First-principles data

[HSE06-D3(BJ)//r2SCAN+rVV10] low-cristobalite SiO₂(101) with 4.9 single silanol groups per square nanometre, reaction O-SiMe3* + Zr(NMe2)4 → O-Zr(NMe2)3* + SiMe3(NMe2) (inhibitor's displacement; following O-H* + SiMe3(NMe2) → O-SiMe3* + HNMe2; the grafted Si is bonded to one O of the surface), A = 1.63 nm² per surface cell (remark: not checked against measurements; a barrierless path may exist; includes a rearrangement after desorption; the saddle may be that of another motion): overall activation energy, largest rise from any state to a later one, with desorption included = 2.02 eV